At the DFT-LDA level, a neutral H vacancy defect (site 1 of 2) in BaH4O2Br2 (space group C2/c, monoclinic) (supercell size: 36 atoms) shows a total spin moment per cell of 1 Bohr magnetons and a highest spin magnetic moment among all atomic sites of 0.495 Bohr magnetons.
According to rVV10, a freestanding sheet of HgVO3 (space group P-1, triclinic) (1-layer) has a hole effective mass (harmonic mean over directions) of 3.689 m0.